crystal	space group	case	theory	result
ZrMo$_{2}$O$_{8}$	-	two-dimensional crystal, in-plane ε$_{xx}$ = ε$_{yy}$ = +1%	r2SCAN meta-GGA	mean distance to the nearest neighbour 1.785 Å; height between the outermost atoms 6.856 Å; shortest distance from Mo to its first shell of neighbours 1.682 Å; longest distance from Mo to its first shell of neighbours 1.803 Å
PbGeAs$_{2}$	-	two-dimensional crystal, in the PbSiAs$_{2}$ lattice	DFT (PBEsol)	mean distance to the nearest neighbour 2.509 Å; height between the outermost atoms 5.034 Å; mean distance from the Ge site to its 4 nearest neighbours 2.476 Å
IrCoAl$_{2}$	Fm$\bar{3}$m, #225	+2% [111] uniaxial strain, lateral dimensions fixed	DFT (PBEsol)	mean distance to the nearest neighbour 2.536 Å; shortest distance from Al to its first shell of neighbours 2.535 Å; longest distance from Al to its first shell of neighbours 2.593 Å
Sr2SnTiO6	P4mm	on the lattice of Ba2SnTiO6	DFT (PBE)	mean distance to the nearest neighbour 2.119 Å; mean distance from the Sr site to its 12 nearest neighbours 2.932 Å